HSE06 run on diamond cubic Si (space group Fd-3m), In on Si's site next to a vacancy of Si, charge -2, spin 1/2, about C2h symmetry, nucleus: Si with 4 Si at 2.35 to 2.37 Å, 2.35 Å from the atom with the most spin, mean of 4 alike (remark: the isotropic part lacks core polarization) finished: ²⁹Si isotropic hyperfine coupling constant = 0.66 MHz, anisotropic ²⁹Si hyperfine constant b (A∥ = a + 2b) = -2.20 MHz